Computed values

an O vacancy with added H near the interface of amorphous HfO2 on amorphous In2O3, 6.5 Å into the amorphous In2O3 from interface 1
functional: r2SCAN
remark: one site in one model; the passivant doesn't stay bonded at the defect; its depth differs with its charge; this method missed its lab check
O-H bond length (charge state +3): 0.987 Å
harmonic O-H stretch wavenumber (charge state +3): 3344 cm-1
anharmonic O-H stretch wavenumber (charge state +3): 3060 cm-1
harmonic O-D stretch wavenumber (charge state +3): 2435 cm-1
anharmonic O-D stretch wavenumber (charge state +3): 2286 cm-1

Sn on In's site with added H near the interface of amorphous Al2O3 on bixbyite In2O3(001), 6.6 Å into the bixbyite In2O3 from interface 1
functional: r2SCAN
remark: one site in one model; this method missed its lab check
O-H bond length (charge state +2): 0.986 Å
harmonic O-H stretch wavenumber (charge state +2): 3315 cm-1
anharmonic O-H stretch wavenumber (charge state +2): 3036 cm-1
harmonic O-D stretch wavenumber (charge state +2): 2414 cm-1
anharmonic O-D stretch wavenumber (charge state +2): 2266 cm-1

O vacancy with added NH near the a-SiO2/a-InGaZnO4 interface, a-InGaZnO4 side of interface 1, d = 6.4 Å
functional: r2SCAN
remark: one site in one model; the passivant doesn't stay bonded at the defect; this method missed its lab check
O-H bond length (charge state +3): 0.974 Å
harmonic O-H stretch wavenumber (charge state +3): 3594 cm-1
anharmonic O-H stretch wavenumber (charge state +3): 3394 cm-1
harmonic O-D stretch wavenumber (charge state +3): 2617 cm-1
anharmonic O-D stretch wavenumber (charge state +3): 2510 cm-1

Ge_Zn with added H near the a-Al2O3/a-InGaZn4O7 interface, a-InGaZn4O7 side of interface 1, d = 2.3 Å
functional: r2SCAN
remark: one site in one model; its depth differs with its charge; this method missed its lab check
O-H bond length (charge state +3): 0.981 Å
harmonic O-H stretch wavenumber (charge state +3): 3409 cm-1
anharmonic O-H stretch wavenumber (charge state +3): 3133 cm-1
harmonic O-D stretch wavenumber (charge state +3): 2482 cm-1
anharmonic O-D stretch wavenumber (charge state +3): 2337 cm-1

Si_In with added H near the a-HfO2/a-In3GaZn2O8 interface, a-In3GaZn2O8 side of interface 1, d = 3.3 Å
functional: r2SCAN
remark: one site in one model; this method missed its lab check
O-H bond length (charge state +2): 0.977 Å
harmonic O-H stretch wavenumber (charge state +2): 3526 cm-1
anharmonic O-H stretch wavenumber (charge state +2): 3297 cm-1
harmonic O-D stretch wavenumber (charge state +2): 2567 cm-1
anharmonic O-D stretch wavenumber (charge state +2): 2446 cm-1

O vacancy with added NH near the a-Al2O3/a-InGaZnO4 interface, a-InGaZnO4 side of interface 2, d = 0.7 Å
functional: r2SCAN
remark: one site in one model; the passivant doesn't stay bonded at the defect; this method missed its lab check
O-H bond length (charge state +2): 0.997 Å
harmonic O-H stretch wavenumber (charge state +2): 3070 cm-1
anharmonic O-H stretch wavenumber (charge state +2): 2653 cm-1
harmonic O-D stretch wavenumber (charge state +2): 2235 cm-1
anharmonic O-D stretch wavenumber (charge state +2): 2022 cm-1

O vacancy with added H and F near the a-HfO2/a-InGaZn4O7 interface, a-InGaZn4O7 side of interface 1, d = 0.6 Å
functional: r2SCAN
remark: one site in one model; this method missed its lab check
O-H bond length (charge state +2): 0.975 Å
harmonic O-H stretch wavenumber (charge state +2): 3580 cm-1
anharmonic O-H stretch wavenumber (charge state +2): 3384 cm-1
harmonic O-D stretch wavenumber (charge state +2): 2606 cm-1
anharmonic O-D stretch wavenumber (charge state +2): 2502 cm-1